First-principles data

Crystal; Symmetry; System; Method; Result
TaNiSi; Pnma; (100) surface, 6.2 Å film; HSE06; work function 4.82 eV
Cr2W4NbZrN4; I4mm, No. 107; -; r2SCAN; formation energy per atom -0.56 eV per atom